Computed values

compound & case & method & remark & result \\
\hline
rhodium thermal ALD on the Rh(111) surface by alternating RhH(CO)$_{4}$ and O$_{3}$ pulses & doses: 10 Pa for 2 s then 100 Pa for 10 s, with 5 s purges & a mean-field microkinetic model on r2SCAN+rVV10//rev-vdW-DF2 (worse than guessing on published processes) & this model missed its lab check; the model has no sink for the precursor's carbon, so any that stays limits growth; the slab's lower magnetic state isn't used; unlimited, CVD-like growth from an endless supply of gas & net per-cycle Rh growth at 200 °C 640 atoms/nm²; net per-cycle Rh growth at 300 °C 73000 atoms/nm²; net per-cycle Rh growth at 400 °C 140000 atoms/nm² \\
RhSi growth on the Si-terminated (011) surface of MnP-type RhSi (lattice parameters b < a < c) by thermal ALD with (C5H5)Rh(C2H4)2 first and SiH$_{3}$N(CH$_{3}$)$_{2}$ second & doses: 10 Pa for 2 s then 100 Pa for 10 s, with 5 s purges & a mean-field microkinetic model on rev-vdW-DF2 (worse than guessing on published processes) & this model missed its lab check; the model has no sink for the precursor's carbon, so any that stays limits growth; self-limited growth, with solid C favoured & net per-cycle Rh growth at 300 °C 1.5 atoms/nm²; net per-cycle Si growth at 300 °C 2.0 atoms/nm²; net per-cycle Rh growth at 400 °C 3.7 atoms/nm²; net per-cycle Si growth at 400 °C 5.0 atoms/nm² \\